Computed values

Mn$_{3}$ZnC (#221) by PBEsol+DMFT => largest lasting moment of a d shell in the paramagnet 2.667 μB, largest instantaneous moment of a d shell 3.067 μB